Substitutional Ca on the Al site in ordered In0.25Al0.75As [P-43m, No. 215] (an ordered alloy) was studied in DD-RSH-CAM, where its distance from the Ca atom to its nearest neighbour, As (charge 0) equals 2.77 Å, its displacement of the Ca atom from the lattice site (charge 0) equals 0.34 Å, its distance from the Ca atom to its nearest neighbour, As (charge -1) equals 2.76 Å and its displacement of the Ca atom from the lattice site (charge -1) equals 0.04 Å.